Calculated properties

Within r2SCAN meta-GGA, Ti5Mo3 (Pmm2, orthorhombic) is found to have a theoretical band gap Eg of 0.00 eV. In experiments on Ti0.625Mo0.375 (alloy, bcc, Im-3m), the band gap is 0 eV (a metal, no gap).

The (110) surface of Cs2RbGaF6 (Fm-3m, cubic) (film thickness 6.5 Å) was studied in HISS, where its theoretical band gap Eg equals 7.73 eV.

Within SevenNet-0 (machine-learned potential), the (100) surface of TiNiGeSi (Pmn21, orthorhombic) (film thickness 5.8 Å) is found to have a specific surface energy of 0.85 J/m^2.

Within PET-OMat-S (machine-learned potential), HfMnIr2 (Fm-3m) is found to have a mean atomic volume of 16.0 Å3/atom.

Within HSE06 hybrid DFT, an As dopant on a Si site (As_Si) in WTi2C2Si (P63/mmc, hexagonal) (sublattice concentration 1/8) is found to have an energy of substitution of -0.27 eV.

The (10-11) surface of Nb3W2Mo2 (R-3m) (7.7 Å film) was studied in HSE06 hybrid DFT, where its density of states N(E) averaged over approximately EF ± 0.2 eV equals 0.700 states/eV per atom.

Within OFR2, In3SeF7 (P3m1) (remark: doubtful: it includes the strain energy of another functional's geometry) is found to have an E_form of -2.13 eV atom⁻¹.

Within HSE06 hybrid DFT, a neutral Pt vacancy (V_Pt) (next to 8 Pt and 4 Ru) in RuPt6Pd (P4/mmm, tetragonal) (calculated in a cell of 32 atoms) is found to have a density of states N(E) averaged over approximately EF ± 0.4 eV of 0.895 states/eV per atom.

Within DFT (PBEsol), a neutral Te-on-Se antisite (site 3 of 3) in Mg2Cd3Se3Te2 (Cm) (30-atom cell, from the pure elements) is found to have a formation energy E_f of 0.49 eV.

RuNiSi (P3m1, trigonal) was studied in MACE-MPA-0 (machine-learned potential), where its E_form equals -0.43 eV atom⁻¹.

Within DFT (PBEsol), a neutral O vacancy (V_O) (site 6 of 7) in LiTiP2O7 (P21, monoclinic) (calculated in a cell of 44 atoms) is found to have a total magnetic moment per cell of 4 μB and a highest spin magnetic moment among all atomic sites of 0.744 μB.

Cu2AlInS4 (C2) was studied in r2SCAN meta-GGA, where its mean atomic volume equals 19.7 Å3/atom.

An O dopant on a N site (O_N) (site 3 of 6) in Ta5W2CN6 (P3m1, trigonal) (4.17% O doping) was studied in mBEEF, where its density of states N(E) averaged over approximately EF ± 0.4 eV equals 0.290 states/eV per atom.

A two-dimensional structure of Na2H6PtO6 (P-3, trigonal) (layer count 2) was studied in HSE06+D3, where its E_vac − E_VBM equals 5.90 eV.

Within HSE06 hybrid DFT, the (100) surface of LaNiAs2 (P4/nmm, tetragonal) (film thickness 5.9 Å) is found to have a theoretical band gap Eg of 0.00 eV.

Within r2SCAN+D3(BJ)-ATM, an Ir dopant on a Si site (Ir_Si) in CrB-type ScSi (Cmcm, orthorhombic) (sublattice concentration 1/14) is found to have an energy of substitution of 0.15 eV.

Within DFT (PBEsol), the (100) surface of Cu2SiS3 (Cmc21, orthorhombic) (film thickness 5.4 Å) is found to have an E_vac − E_VBM of 5.16 eV.

Within r2SCAN meta-GGA, the (11-20) surface of Pb3SSe2 (P-3m1, trigonal) (film thickness 4.3 Å) is found to have a theoretical band gap Eg of 1.89 eV.

Within r2SCAN+rVV10, a neutral Mo-on-W antisite (next to 5 Se and 1 Te) in W2Mo2Se5Te3 (Pm) (24-atom cell) is found to have an average outward displacement of the defect's nearest neighbors of 0.001 angstrom and a maximum change in position of a host atom of 0.009 angstrom.

Within r2SCAN+D3(BJ), Mg substituting for Au in K4AuCuAs2 (C2/m) (1 in 4) (remark: doubtful) is found to have a total magnetic moment per cell of 0.499 μB and a highest spin magnetic moment among all atomic sites of 0.043 μB.

Within DFT (PBEsol), SnCd4SeTe4 (Fmmm) is found to have a lattice parameter a of 5.965 angstrom, a b of 5.980 angstrom, a c of 30.03 angstrom, a D_calc of 7.178 g/cm3, a mean nearest-neighbour distance of 2.957 angstrom and a mean interatomic distance between tin and its 6 nearest neighbouring atoms of 3.002 angstrom.

A (100) slab of Fe2RhAu (t_film ≈ 8 Å, surface ∥ parent {110}_tet, Ni replacing the outermost Au) was studied in DFT (PBEsol), where its work function φ equals 4.61 eV.

LaScMn6Rh6P8 (P-6m2, hexagonal) was studied in PBEsol+DMFT, where its largest long-lived d-shell local moment in the paramagnetic state equals 0.933 μB, its max. instantaneous d moment equals 2.137 μB and its quasiparticle mass enhancement 1/Z equals 2.025.

A Zn dopant on a Li site (Zn_Li) (site 1 of 2) in Li2PbGeCl6 (R3, rhombohedral) (sublattice concentration 1/6) was studied in HSE06 hybrid DFT, where its theoretical largest energy gap near the Fermi level equals 3.019 eV, its theoretical occupied-unoccupied gap equals 1.120 eV, its total magnetic moment per cell equals 1 μB and its highest spin magnetic moment among all atomic sites equals 0.390 μB.